First-principles data

- reaction Ru(C2H5)Cp(CO)2* → Ru(C2H5)(CO)2* + (Cp)* on Ru(0001) precovered with 1.3 (Cp) per nm², A = 1.59 nm²: r2SCAN+rVV10//rev-vdW-DF2 (remark: the same calculation in rev-vdW-DF2 missed its lab check on clean surfaces' barriers; no saddle, and the path may rise further) peak energy of the proposed reaction pathway with respect to the adsorbed reactant 0.14 eV, barrier along the proposed path, relative to the gas-phase reactant -3.09 eV